DFT results

Sc3CuSi2 [Pnma] was studied in r2SCAN, where its reflectance (450 nm) equals 45 %, its reflectance (550 nm) equals 51 %, its reflectance (633 nm) equals 53 % and its reflectance (650 nm) equals 54 %.
Within r2SCAN+rVV10, ordered Na₀.₇₅Li₀.₂₅Br [Cmmm, No. 65] is found to have an electrons per atom (filled shells, Br 4p) of 5.7 and a band centre from the valence band top (filled shells, Br 4p) of -0.99 eV.